DFT results

formula	space group	functional	ΔH_mix relative to Zn2GeO4 (Imma) and Zn2SnO4 (Imma) [meV atom⁻¹]
monoclinic Zn8Sn3GeO16	Cm, monoclinic	DFT-r2SCAN	0.847